Computed values

With SevenNet-l3i5 (machine-learned potential), we obtain for AlGa2PBi2 (No. 119) a ΔEf of -0.04 eV atom⁻¹.

Calculations on MgAg2Cu (No. 139) with HSE12s yield a frequency of the lowest Γ-point optical mode (negative values denote imaginary frequencies) of 84.38 cm^-1.